Calculated properties

| compound | symmetry | functional | result |
|---|---|---|---|
| BiMg2MnO6 | R3, rhombohedral | r2SCAN+U | distance between the nearest manganese and oxygen atoms 1.91 Å; distance between the nearest magnesium and oxygen atoms 2.01 Å; distance between the nearest bismuth and oxygen atoms 2.17 Å |
| Sr2MgRh2 | P4/mbm, tetragonal | r2SCAN | nearest-neighbour spacing d(Rh–Rh) 2.60 Å; distance between the nearest magnesium and rhodium atoms 2.84 Å; distance between the nearest strontium and rhodium atoms 3.08 Å |
| Ce2Pa2O7 | Fd-3m, cubic | r2SCAN | distance between the nearest protactinium and oxygen atoms 2.25 Å; distance between the nearest cerium and oxygen atoms 2.39 Å |
| Sc5MgIn6 | Immm, orthorhombic | r2SCAN | distance between the nearest scandium and indium atoms 3.10 Å; distance between the nearest magnesium and indium atoms 3.13 Å |
| P2S3 | Pmn21, orthorhombic | r2SCAN+rVV10 | distance between the nearest phosphorus and sulfur atoms 2.12 Å |
| HfTaTe4 | P2/m, monoclinic | r2SCAN+rVV10 | distance between the nearest tantalum and tellurium atoms 2.81 Å; distance between the nearest hafnium and tellurium atoms 2.85 Å |
| MgHf12In3 | P4/mmm, tetragonal | r2SCAN | nearest-neighbour spacing d(Hf–Hf) 3.11 Å; distance between the nearest hafnium and indium atoms 3.12 Å; distance between the nearest magnesium and hafnium atoms 3.12 Å |
| KEuCu2F8 | I422, tetragonal | r2SCAN | distance between the nearest copper and fluorine atoms 1.88 Å; distance between the nearest europium and fluorine atoms 2.34 Å; distance between the nearest potassium and fluorine atoms 2.62 Å |
| Mg4Ir7P6 | Im-3m, cubic | r2SCAN | distance between the nearest iridium and phosphorus atoms 2.43 Å; distance between the nearest magnesium and iridium atoms 2.79 Å |
| monoclinic CsSnCl3 | P21/c | r2SCAN+rVV10 | distance between the nearest tin and chlorine atoms 2.51 Å; distance between the nearest cesium and chlorine atoms 3.41 Å |
| Ni5Pt6As | Immm, orthorhombic | r2SCAN | distance between the nearest nickel and platinum atoms 2.57 Å; distance between the nearest platinum and arsenic atoms 2.63 Å |
| Y3Zn3Ga2 | Cmcm | r2SCAN | distance between the nearest zinc and gallium atoms 2.55 Å; distance between the nearest yttrium and zinc atoms 3.02 Å |
| NaZnSb | P4/nmm | r2SCAN | distance between the nearest zinc and antimony atoms 2.76 Å; distance between the nearest sodium and antimony atoms 3.23 Å |
| Ni7ZnP2 | I4/mmm, tetragonal | r2SCAN | distance between the nearest nickel and phosphorus atoms 2.18 Å; nearest-neighbour spacing d(Ni–Ni) 2.53 Å; distance between the nearest nickel and zinc atoms 2.53 Å |
| Ta2Nb10RuAu3 | Pmmm, orthorhombic | r2SCAN | nearest-neighbour spacing d(Nb–Nb) 2.54 Å; nearest-neighbour spacing d(Ta–Ta) 2.58 Å; distance between the nearest niobium and ruthenium atoms 2.86 Å; distance between the nearest niobium and gold atoms 2.90 Å; distance between the nearest tantalum and gold atoms 2.91 Å |
| LaPdZnSi2 | I-4m2, tetragonal | r2SCAN | nearest-neighbour spacing d(Si–Si) 2.41 Å; distance between the nearest palladium and silicon atoms 2.51 Å; distance between the nearest zinc and silicon atoms 2.51 Å; distance between the nearest lanthanum and silicon atoms 3.21 Å |
| La3CuGa | P21/m, monoclinic | r2SCAN | distance between the nearest lanthanum and copper atoms 3.03 Å; distance between the nearest lanthanum and gallium atoms 3.14 Å |
| Tl2UZr2Se6 | C2/m | r2SCAN+rVV10 | distance between the nearest zirconium and selenium atoms 2.73 Å; distance between the nearest uranium and selenium atoms 2.88 Å; distance between the nearest thallium and selenium atoms 3.22 Å |
| Zr3NiSi3 | C2/m | r2SCAN | distance between the nearest nickel and silicon atoms 2.26 Å; nearest-neighbour spacing d(Si–Si) 2.42 Å; distance between the nearest zirconium and silicon atoms 2.71 Å |
| C4H16Cl6N2Ti | Pnnm | r2SCAN+rVV10 | distance between the nearest nitrogen and hydrogen atoms 1.03 Å; distance between the nearest hydrogen and carbon atoms 1.08 Å; distance between the nearest titanium and chlorine atoms 2.35 Å |
| YScSe2 | R-3m, rhombohedral | r2SCAN | distance between the nearest scandium and selenium atoms 2.75 Å; distance between the nearest yttrium and selenium atoms 2.87 Å |
| PrTiGe | P4/nmm, tetragonal | r2SCAN | distance between the nearest titanium and germanium atoms 2.73 Å; distance between the nearest praseodymium and germanium atoms 3.11 Å |
| Pd2GaBi | Pmmn, orthorhombic | r2SCAN | distance between the nearest palladium and gallium atoms 2.52 Å; distance between the nearest palladium and bismuth atoms 2.88 Å |
| V2RuN | R3m, rhombohedral | r2SCAN | distance between the nearest vanadium and nitrogen atoms 1.98 Å; distance between the nearest vanadium and ruthenium atoms 2.61 Å |
| LiTl2AsBr6 | R-3 | r2SCAN+rVV10 | distance between the nearest arsenic and bromine atoms 2.64 Å; distance between the nearest lithium and bromine atoms 2.69 Å; distance between the nearest thallium and bromine atoms 3.30 Å |
| C16H13N3O | Pc, monoclinic | r2SCAN+rVV10 | distance between the nearest hydrogen and nitrogen atoms 1.02 Å; distance between the nearest carbon and hydrogen atoms 1.08 Å; distance between the nearest carbon and oxygen atoms 1.24 Å; distance between the nearest carbon and nitrogen atoms 1.31 Å; nearest-neighbour spacing d(C–C) 1.37 Å |
| Cs2NpBr8 | C2/m | r2SCAN+rVV10 | nearest-neighbour spacing d(Br–Br) 2.40 Å; distance between the nearest neptunium and bromine atoms 2.76 Å; distance between the nearest cesium and bromine atoms 3.48 Å |
| PtAuZn6 | C2/m, monoclinic | r2SCAN | distance between the nearest platinum and zinc atoms 2.61 Å; nearest-neighbour spacing d(Zn–Zn) 2.61 Å; distance between the nearest gold and zinc atoms 2.64 Å |
| Tl3Y(PO4)2 | P-3m1 | r2SCAN | distance between the nearest phosphorus and oxygen atoms 1.52 Å; distance between the nearest yttrium and oxygen atoms 2.24 Å; distance between the nearest thallium and oxygen atoms 2.58 Å |
| SrNi5Ge2 | Immm, orthorhombic | r2SCAN | distance between the nearest nickel and germanium atoms 2.28 Å; distance between the nearest strontium and germanium atoms 3.05 Å |
| CaCuSbSe3 | P21/m, monoclinic | r2SCAN | distance between the nearest copper and selenium atoms 2.47 Å; distance between the nearest antimony and selenium atoms 2.81 Å; distance between the nearest calcium and selenium atoms 3.01 Å |
| K3Np3SnSe8 | R-3m, rhombohedral | r2SCAN+rVV10 | distance between the nearest tin and selenium atoms 2.85 Å; distance between the nearest neptunium and selenium atoms 2.90 Å; distance between the nearest potassium and selenium atoms 3.28 Å |